First-principles data

r2SCAN gives Fe₃Sn₂ (space group Pnma, No. 62) an avg. Bader charge (Fe) of 0.03 e and an avg. Bader charge (Sn) of -0.05 e.